Simulation summary

Y2S2Se [Immm] | TASK | harmonic average of the effective mass of holes over crystal directions 0.751 m0
SnHgS2 [P-3m1] | r2SCAN meta-GGA | harmonic average of the effective mass of holes over crystal directions 0.531 m0 | isotropic shear modulus μ (Hill approximation) 13.58 GPa | VRH-averaged elastic modulus E 33.98 GPa | elastic stiffness c11 88.43 GPa | elastic stiffness c12 24.01 GPa
ZrTi3O8 [Pm] | GGA-PBEsol | harmonic average of the effective mass of holes over crystal directions 1.497 m0
AlInSi2Te6 [P312] | rev-vdW-DF2 (remark: doubtful: two programs disagree under rev-vdW-DF2) | harmonic average of the effective mass of holes over crystal directions 0.483 m0
SrSn2NiF8 [P2/m] | HSE06 hybrid DFT (remark: doubtful) | harmonic average of the effective mass of holes over crystal directions 1.225 m0
MgAg2ZrSe4 [I-4], +3.6% biaxial (001) strain at constant perpendicular cell length | DFT-LDA | harmonic average of the effective mass of holes over crystal directions 1.111 m0
C4S6 [P21/c], -3% isotropic strain within the (010) plane | TASK | harmonic average of the effective mass of holes over crystal directions 2.483 m0
α-B [R-3m] | DFT-LDA | harmonic average of the effective mass of holes over crystal directions 0.295 m0; vs lab value: B (β-rhombohedral, R-3m): hole mass = 1.8 m_e
TlYbF3 [Pm-3m] | HSE06 hybrid DFT (remark: doubtful) | harmonic average of the effective mass of holes over crystal directions 1.179 m0
InAl3PSb3 [R3m] | r2SCAN meta-GGA | harmonic average of the effective mass of holes over crystal directions 0.195 m0
Al4GaAs5 [I-4] | r2SCAN meta-GGA | harmonic average of the effective mass of holes over crystal directions 0.241 m0 | isotropic shear modulus μ (Hill approximation) 45.50 GPa | VRH-averaged elastic modulus E 113.7 GPa | polycrystalline Poisson's ratio ν (Hill average) 0.249 | empirically estimated Vickers hardness 6.871 GPa
Y2O2Te [I4/mmm], +2% isotropic strain within the (110) plane | r2SCAN meta-GGA | harmonic average of the effective mass of holes over crystal directions 0.445 m0 | energy relative to the unstrained structure 8.127 meV atom⁻¹ | average in-plane stress (σxx + σyy)/2 (tensile > 0) 3.286 GPa
As2STe2 [R-3m] | r2SCAN+rVV10 (remark: doubtful) | harmonic average of the effective mass of holes over crystal directions 0.302 m0
Al4PAsSb2 [Cm], uniaxial strain ε = -1.5% along [001] | mBJ | harmonic average of the effective mass of holes over crystal directions 0.298 m0
AgHSe [Cc] | r2SCAN meta-GGA (remark: doubtful: it relaxed to a cell whose proportions differ from the given one's by over 8%) | harmonic average of the effective mass of holes over crystal directions 0.288 m0 | median energy of optical excitations 4.916 eV
MgCd5ZnTe7 [R3m] | GGA-PBEsol | harmonic average of the effective mass of holes over crystal directions 0.193 m0
C7H5NO5 [P-1] | r2SCAN+D4 | harmonic average of the effective mass of holes over crystal directions 3.014 m0
wolframite-type InTaO4, +1% isotropic strain within the (001) plane | r2SCAN meta-GGA | harmonic average of the effective mass of holes over crystal directions 2.011 m0 | energy relative to the unstrained structure 2.075 meV atom⁻¹ | average in-plane stress (σxx + σyy)/2 (tensile > 0) 2.929 GPa
Mg2Zn6SeSTe6 [Cm] | GGA-PBEsol | harmonic average of the effective mass of holes over crystal directions 0.234 m0
Zr4N2O5 [I4cm] | TASK | harmonic average of the effective mass of holes over crystal directions 1.637 m0
Mg2HgCdSe4 [P3m1] | TASK | harmonic average of the effective mass of holes over crystal directions 0.421 m0
MgHg2S3 [Cm], atomic ordering with Cm symmetry | LAK | harmonic average of the effective mass of holes over crystal directions 0.334 m0
C2H4O2SSe [Pc], P = 1.5 GPa | r2SCAN+D3(BJ) | harmonic average of the effective mass of holes over crystal directions 1.403 m0
Cu2InBS4 [I-4] | TASK (remark: doubtful) | harmonic average of the effective mass of holes over crystal directions 1.075 m0